First-principles data

Formula  Symmetry  Theory  Energy of formation [eV per atom]  measured
PdIBr  No. 14  HSE06+D3  -0.4  -
Na5LuW4O16  I41/a  r2SCAN  -2.5  -
Ba2Rh3Pt  R-3m  r2SCAN  -0.4  -
barium lead chloride (BaPbCl4)  No. 123  r2SCAN  -2.2  -
YZnCCl  No. 164  HSE06+D3  -1.0  -
lithium vanadium tungsten oxide (LiVWO6)  No. 146  r²SCAN+rVV10  -2.4  -
RbSb4O6Cl  No. 191  r²SCAN+rVV10  -1.5  -
RbBO2 (rubidium metaborate)  No. 166  r2SCAN  -2.3  RbBO2 (R-3c): formation enthalpy = -971 kJ/mol (298 K)
sodium tantalum oxide (Na2Ta3O6)  No. 189  r²SCAN+rVV10  -2.6  -
TiMn intermetallic  No. 221  r2SCAN  -0.1  -
Li3RhAl2 intermetallic  No. 123  r2SCAN  -0.4  -
Th2Te5  I4/mmm  r²SCAN+rVV10  -1.1  -